r2SCAN+rVV10//rev-vdW-DF2 gives cleavage of SiH<sub>3</sub>SiHSiH<sub>3</sub>* into SiH<sub>3</sub>SiH* and SiH<sub>3</sub>* on δ-Ni<sub>2</sub>Si(100) terminated by Ni (axis convention b < a < c) (remark: not checked against measurements; a bond is so stretched that an adsorbate may be little more than its pieces) a reaction energy with each species adsorbed separately of -0.48 eV. RPBE//r2SCAN+rVV10 gives the reaction S (adatom) + Ge (top layer) → S (top layer) + Ge (adatom) (incorporation of an adatom) on clean (001) surface of germanium with 2×1 periodicity (slab model with a 2.56 nm² lateral cell) (remark: not checked against measurements) an E<sub>inc</sub> (negative = favorable) of -0.15 eV. ωB97M-V without VV10//ωB97X-D3(BJ) predicts that gaseous Ru(OH)3 (name: trihydroxoruthenium) has a molecular dipole moment of 1.24 D. HSE06 (relaxed in HSE06) predicts that Cl interstitial defect in amorphous Ga<sub>2</sub>O<sub>3</sub> (at a site where it relaxes in charge state -1 to a chloride ion with Cl–Ga bond lengths of 2.36, 2.46 and 2.59 Å, Fermi level at the CBM, relative to ½Cl<sub>2</sub>) (remark: a learned potential made the glass; not checked against measurements; one site in one model) has a formation energy in charge state -1 of -1.32 eV. LAK gives F interstitial in an electrode/dielectric/electrode stack of (001)-oriented monoclinic HfO<sub>2</sub> between TaC(001) (2.3 angstrom from the electrode's outer atomic plane at interface no. 1, 7.5×10¹³ per square centimetre) (remark: one site in one model; not checked against measurements) a formation energy with E<sub>F</sub> at the electrode Fermi level, relative to F<sub>2</sub> molecules of -4.80 eV. rev-vdW-DF2 predicts that CH<sub>3</sub>C(O)<sub>2</sub>CC(C)O* on Mo(110) (remark: this method missed its lab check; some starts fell apart, so it may be short-lived) has an E<sub>form</sub> (ref. CH<sub>4</sub>(g), H<sub>2</sub>O(g), H<sub>2</sub>(g)) of 3.71 eV. PBEsol predicts that Cu at the coincidence-site-lattice interface Ru(0001)/β-Si<sub>3</sub>N<sub>4</sub>(0001) (1.58 nm² of interface per solute atom, surface cell ratio 25:3, relative rotation 30°, residual Si<sub>3</sub>N<sub>4</sub> strain 2.6% / 2.6%) (remark: not checked against measurements; an idealized interface, with no sites tried inside the Si3N4) has an impurity segregation energy from substitutional solution in bulk ruthenium, energetically most favourable site (negative if bound) of -0.96 eV. r2SCAN + T-matrix and Boltzmann transport predicts that interstitial W in zinc-blende GaAs [F-43m] (neutral, 1e20 defects/cm³) (remark: this method missed its lab check) has a κ<sub>L</sub> (300 K, boundary MFP 20 nm) of 4.61 W m-1 K-1, a κ<sub>L</sub> (300 K, boundary MFP 100 nm) of 7.75 W m-1 K-1 and a κ<sub>L</sub> (300 K, boundary MFP 1000 nm) of 11.9 W m-1 K-1. one-shot HSE06 on r2SCAN+rVV10 orbitals and geometries gives a freestanding (011)-oriented HfO<sub>2</sub> thin film 8 cation layers thick, cut from the ferroelectric orthorhombic Pca2_1 phase (biaxially strained by +1.5%, positive and negative faces capped with OH⁻ and H⁺ respectively, 1 of each per 38 Å² cell, polar axis [001]) (remark: not checked against measurements; sensitive to the arrangement of H; the k-mesh can miss a band edge) a surface ionization energy at the positive end of the polarization of 7.74 eV, an ionization energy (IE) at the face with negative polarization charge of 6.18 eV, an electron affinity of the positive polar surface of 2.81 eV, an EA (negative polar face) of 1.24 eV and a calculated band gap E<sub>g</sub> (counting any surface states) of 4.9 eV. ωB97M-V//PBE0-D3(BJ) predicts that the gas-phase reaction TaF4(NEtMe) → TaF3(NEtMe) + F has a bond dissociation enthalpy (BDE) at 298 K of 582.1 kJ/mol, a Gibbs free energy of reaction at 298 K and 1 bar of 542 kJ/mol, a Gibbs free energy of reaction at 500 K and 1 bar of 514 kJ/mol and a Gibbs free energy of reaction at 700 K and 1 bar of 485 kJ/mol. r2SCAN ΔSCF on r2SCAN+rVV10 geometries gives an Al atom (bonded to 3 Cl, and to O of the surface) of intact adsorbed AlCl3 on TiN(111) with a mixed O/OH termination (O:OH = 2:1) filling all sites of the next N layer (adsorbed at an areal density of 1.08/nm²) (remark: its lab check passed, but had no case like this; an idealized termination; its calibration, in a metal, may not carry over) an E<sub>B</sub>(Al 2p3/2) (E<sub>F</sub> = 0, calibrated to one experimental line) of 75.35 eV. HISS gives near-interfacial H_i defect in an a-HfO<sub>2</sub>/a-In<sub>2</sub>O<sub>3</sub> stack (on the a-HfO<sub>2</sub> side, 0.9 Å from interface 2, bonds: 1 O at charge +1, 2 In at charge -1, Fermi level at the valence band maximum of a-In<sub>2</sub>O<sub>3</sub>, chemical potential from H<sub>2</sub> molecules) (remark: one site in one model; not checked against measurements) a defect formation energy in charge state -1 of 4.92 eV. PBEsol predicts that Y on Rh's site at the 1/2⟨110⟩ 60° dislocation in Rh [Fm-3m] (Burgers vector 1/2⟨110⟩, line along ⟨110⟩, glide plane (111), one defect per 8.0 Å of line) (remark: the same calculation in r2SCAN missed its lab check in other metals) has a segregation energy to the dislocation, sign chosen so that positive means attraction of 1.22 eV. HSE06 predicts that a vacancy of O next to a vacancy of O in hexagonal La2O3 [P-3m1] (charge -2, spin 1, on the O site with 6 La at a mean 2.73 Å and the O site with 4 La at a mean 2.39 Å, about Cs symmetry, nucleus: La with 6 O at 2.34 to 2.73 Å, 6.73 Å from the atom with the most spin, mean of 2 alike) (remark: hardly checked against measurements for such a metal; the orbital term is left out, and may be large; the isotropic part lacks core polarization) has an A<sub>iso</sub>(¹³⁹La) of 13.1 MHz and a lanthanum-139 axial hyperfine parameter b (with A∥ = a + 2b) of 1.01 MHz. ωB97M-V/SMD//B3LYP-D4 predicts that the aqueous silicon nitride etch step in which water breaks the Si-N bond of the model cluster SiF<sub>3</sub>-N(SiH<sub>3</sub>)<sub>2</sub> with the help of ethylene diamine (associative attack at 1 molar etchant, with 3 more water molecules included explicitly) (remark: this method missed its lab check) has a ΔE<sub>el</sub>(separated reactants → reactant complex) of -31.9 kJ/mol, an electronic energy of the first intermediate (adduct) relative to the separated reactants of -62.1 kJ/mol, an electronic energy ΔE of the second TS (transfer of 2 H) measured from the separated reactants of -56.2 kJ/mol, an electronic energy of the adduct intermediate IM2 with respect to the separated reactants of -130.2 kJ/mol, an electronic energy of the third transition state relative to the separated reactants (Si-O forms and H transfer) of -91.1 kJ/mol and a ΔE(IM3, adduct) relative to separated reactants of -120.1 kJ/mol. r2SCAN ΔSCF on r2SCAN+rVV10 geometries gives a C atom (in a molecule with no bond to the surface; bonded to 3 H and Si; one of 3 alike) of intact adsorbed SiMe3(NMe2) on amorphous InGaZnO4 with 6.9 OH per nm² (coverage 0.86 per nm²) (remark: its lab check passed, but had no case like this; one small patch, and a learned potential made the glass; the surface is metastable, as it has a lower form) a C 1s BE (vs. E<sub>vac</sub> of the adsorbate-free surface, one-point calibration to experiment) of 288.51 eV.